DFT results

| crystal | system | method | remark | common logarithm of k_des in s⁻¹ for the molecularly adsorbed species leaving intact at 150 °C | common logarithm of k_des in s⁻¹ for the molecularly adsorbed species leaving intact at 250 °C | common logarithm of k_des in s⁻¹ for the molecularly adsorbed species leaving intact at 350 °C |
|---|---|---|---|---|---|---|
| H/Si(110) (1 H on each first-layer Si) | methylsilane adsorbed, cell footprint 1.25 nm² | transition-state theory on HSE06-D3(BJ)//r2SCAN+rVV10 | not checked against measurements | 12.4 | 12.8 | 13.1 |